First-principles data

PBEsol run on Cs2Te5 (cesium telluride) (space group C2/m, monoclinic), on the lattice of Rb2Te5 finished: calculated band gap = 0.0 eV
r²SCAN run on La3Cu2Ge4 (lanthanum copper germanide) (space group C2/m, monoclinic), -1.2% uniaxial strain along [100] finished: density of states within about 0.2 eV of the Fermi level = 0.422 states/eV per atom, energy relative to the unstrained cell = 1.451 meV/atom, uniaxial stress, positive in tension = -1.551 GPa